PBEsol ΔSCF on r²SCAN+rVV10 geometries run on clean (111) surface of palladium, surface Pd atom (bonded to 9 Pd, and to O of the adsorbate; 0.1 Å above the adsorbate-free surface's top heavy atom) beside the adsorbed product of the step MoO2Cl2 → MoO2Cl* + Cl*, 0.95 nm⁻² coverage (remark: its lab check passed, but had no case like this; the product may have lower forms) finished: Pd 3d5/2 core-level binding energy (CLBE, Fermi-level reference, aligned to one measured peak) = 335.03 eV, Pd 3d5/2 chemical shift referenced to the substrate's own Pd 3d5/2 line = -0.05 eV